Simulation summary

| Compound | Symmetry | System | Method | Remark | Result |
|---|---|---|---|---|---|
| CuAu-type In₀.₅Ga₀.₅As | - | copper on the gallium site (Cu_Ga), ordered alloy, ground-state structure in each charge state | DD-r²SCAN | not checked against measurements | Ω_rel for q = -2 with EF at the valence-band maximum -4.5 Å3; relaxation volume (charge state -2, electron reservoir at the CBM) -36.4 Å3; dE_f/dε_∥ ((001) biaxial strain, tension positive, charge state -2, EF = E_VBM) 80 meV/%; sensitivity of the formation energy to tensile strain along [100] of the tetragonal unit cell with transverse directions stress-free, charge state -2, EF = VBM 39 meV/% |
| 4H-SiC | P63mc | F on C's site, in its lowest form at each charge | DFT-r2SCAN | not checked against measurements | Ω_rel for q = +3 with EF at the valence-band maximum 5.1 Å3; relaxation volume (charge state +3, electron reservoir at the CBM) 6.2 Å3; dE_f/dε_∥ ((001) biaxial strain, tension positive, charge state +3, EF = E_VBM) -236 meV/%; minimum ∂E_form/∂ε over orientations, uniaxial tension along [100] with lateral relaxation, charge state +3, Fermi level at Ev -107 meV/%; strain coefficient of the formation energy (tension positive) for uniaxial loading along [100] with free lateral relaxation, most positive over orientations, charge +3, Fermi level at EV -88 meV/% |
| beta-Ga₂O₃ | C2/m, monoclinic | hydrogen-carbon pair (Hᵢ–C_O), lowest-energy structure taken separately for each charge | DFT-r2SCAN | not checked against measurements | Ω_rel for q = +3 with EF at the valence-band maximum 7.9 Å3; relaxation volume (charge state +3, electron reservoir at the CBM) 29.5 Å3; dE_f/dε_∥ ((001) biaxial strain, tension positive, charge state +3, EF = E_VBM) 5 meV/%; formation energy change per unit tensile strain under [100] uniaxial stress, q = +3, EF at the valence band maximum 110 meV/% |
| Cu2O | Pn-3m | interstitial H next to interstitial H, in its lowest form at each charge | HSEsol | not checked against measurements | Ω_rel at q = 0 10.9 Å3; (dE_f/dε_∥)_min over orientations, (001) biaxial strain, tension positive, q = 0 -48 meV/%; (dE_f/dε_∥)_max over orientations, (001) biaxial strain, tension positive, q = 0 19 meV/%; minimum ∂E_form/∂ε over orientations, uniaxial tension along [110] with lateral relaxation, charge state 0 -56 meV/%; dE_f/dε for uniaxial stress ∥ [110] (ε > 0 in tension, q = 0, max. over orientations) 27 meV/% |
| L12 Al₃Sc | - | nickel on the aluminum site (Ni_Al) | DFT-PBEsol | not checked against measurements | relaxation volume -6.1 Å3; lower bound over defect orientations of the formation energy change per unit tensile biaxial strain in the (001) plane 32 meV/%; (dE_f/dε_∥)_max over orientations, (001) biaxial strain, tension positive 65 meV/%; strain sensitivity of the defect formation energy under [100] uniaxial tensile stress, signed minimum over orientations 13 meV/%; rate of change of the formation energy with uniaxial-stress tensile strain along [100], highest value over orientations 41 meV/% |
| monoclinic HfO₂ | P2₁/c, monoclinic | copper-carbon pair (Cuᵢ–C_O), lowest-energy structure taken separately for each charge | DFT-HSE06 | not checked against measurements | Ω_rel for q = -1 with EF at the valence-band maximum 12.2 Å3; relaxation volume (charge state -1, electron reservoir at the CBM) 12.2 Å3; dE_f/dε_∥ ((001) biaxial strain, tension positive, charge state -1, EF = E_VBM) -213 meV/%; formation energy change per unit tensile strain under [100] uniaxial stress, q = -1, EF at the valence band maximum -121 meV/% |
| monoclinic ZrO₂ | P2₁/c, monoclinic | vacancy-silicon pair (V_Zr–Si_Zr), lowest-energy structure on the migration pathway | DFT-r2SCAN | a rival form or path lies close; an unsure charge correction; not checked against measurements | Ω_rel for q = -4 with EF at the valence-band maximum 11.8 Å3; relaxation volume (charge state -4, electron reservoir at the CBM) 11.3 Å3 |
| α-quartz SiO₂ | - | magnesium on the silicon site (Mg_Si), lowest-energy structure taken separately for each charge | DD-r²SCAN | not checked against measurements | Ω_rel for q = -2 with EF at the valence-band maximum 15.0 Å3; relaxation volume (charge state -2, electron reservoir at the CBM) -26.3 Å3; dE_f/dε_∥ ((001) biaxial strain, tension positive, charge state -2, EF = E_VBM) -79 meV/%; minimum ∂E_form/∂ε over orientations, uniaxial tension along [100] with lateral relaxation, charge state -2, Fermi level at Ev -51 meV/%; strain coefficient of the formation energy (tension positive) for uniaxial loading along [100] with free lateral relaxation, most positive over orientations, charge -2, Fermi level at EV 1 meV/% |